First-principles data

PBEsol run on orthorhombic Li2HgSiSe4 (Pmn21, no. 31) finished: formation enthalpy = -0.7 eV per atom
SevenNet-l3i5 (machine-learned potential) run on AgPd5Cd2 (I4/mmm) finished: formation enthalpy = -0.3 eV per atom
r2SCAN+SOC run on hexagonal LaZnGe (P63/mmc, no. 194) finished: formation enthalpy = -0.8 eV per atom
r2SCAN run on Cs3NbO2S2 (Imm2) finished: formation enthalpy = -1.9 eV per atom
r2SCAN run on tetragonal Nb4Pt5Pd (P4/mmm, no. 123) finished: formation enthalpy = -0.6 eV per atom
r2SCAN run on tetragonal FeNi3 (I4/mmm, no. 139) finished: formation enthalpy = -0.1 eV per atom
r2SCAN+D3(BJ) run on monoclinic HfTi2S6 (C2/m, no. 12) finished: formation enthalpy = -1.7 eV per atom
HSE06 run on tetragonal AuIn3Bi3 (I4mm, no. 107) (remark: doubtful: it includes the strain energy of another functional's geometry) finished: formation enthalpy = 0.1 eV per atom
LDA run on orthorhombic CoIrAg14 (Cmmm, no. 65) (remark: doubtful: it includes the strain energy of another functional's geometry) finished: formation enthalpy = 0.2 eV per atom
RPA@r2SCAN run on Nb2GaC (R3m) finished: formation enthalpy = -0.6 eV per atom
MS0 run on cubic MgPd2Zn (Pm-3m, no. 221) (remark: doubtful: it includes the strain energy of another functional's geometry) finished: formation enthalpy = -0.7 eV per atom
PET-OMat-S (machine-learned potential) run on tetragonal U2Pd2Sn (P4/mbm, no. 127) finished: formation enthalpy = -0.3 eV per atom
MACE-MPA-0 (machine-learned potential) run on trigonal Nb3WSi2C6 (P3m1, no. 156) finished: formation enthalpy = 0.1 eV per atom
rSCAN run on triclinic CsB3S5 (P1, no. 1) (remark: doubtful: it includes the strain energy of another functional's geometry) finished: formation enthalpy = -0.8 eV per atom
RPA@r2SCAN run on orthorhombic AuZn5 (Cmmm, no. 65) finished: formation enthalpy = -0.1 eV per atom
mBEEF run on ScPd2Sb (Fm-3m) finished: formation enthalpy = -1.0 eV per atom
r2SCAN+rVV10 run on monoclinic ZrTiS4 (C2/m, no. 12) (remark: doubtful: it includes the strain energy of another functional's geometry) finished: formation enthalpy = -1.7 eV per atom
r2SCAN run on tetragonal Ba3CaSe4 (P4/mmm, no. 123) finished: formation enthalpy = -2.3 eV per atom
MACE-MPA-0 (machine-learned potential) run on tetragonal Cu2CoCl4 (I-42m, no. 121) finished: formation enthalpy = -0.6 eV per atom
r2SCAN run on tetragonal AgCuHgSnS4 (I-4, no. 82) finished: formation enthalpy = -0.4 eV per atom
vdW-DF-C09 run on orthorhombic La4Ga3Sn (Pmm2, no. 25) (remark: doubtful: it includes the strain energy of another functional's geometry) finished: formation enthalpy = -0.6 eV per atom
AM05 run on tetragonal PdIn3Bi3 (I4mm, no. 107) (remark: doubtful: it includes the strain energy of another functional's geometry) finished: formation enthalpy = -0.1 eV per atom
r2SCAN run on orthorhombic Pt2Ni3CuAl6 (Amm2, no. 38) finished: formation enthalpy = -0.7 eV per atom
PBEsol run on orthorhombic TiCuAl (Imma, no. 74) finished: formation enthalpy = -0.3 eV per atom